Calculated properties

the reaction MoCp(CO)2(NO)* → Mo(cyclo[CCHCHCHCH])(CO)2(NO)* + H* on Mo(110) precovered with 1.1 (Cp) per nm² (slab cell with a surface area of 1.75 nm²) was studied in harmonic transition-state theory on r²SCAN+rVV10//rev-vdW-DF2 (remark: the same calculation in rev-vdW-DF2 missed its lab check on clean surfaces' barriers; it may split as it lands; the barrier may be too high, as the path starts above the reactants' lowest state; may be too fast, as any rise to the separated fragments isn't counted), where its log10 of the forward rate coefficient in s⁻¹ at 200 °C equals -9.8, its log10 of the forward rate coefficient in s⁻¹ at 300 °C equals -5.9 and its log10 of the forward rate coefficient in s⁻¹ at 400 °C equals -3.2.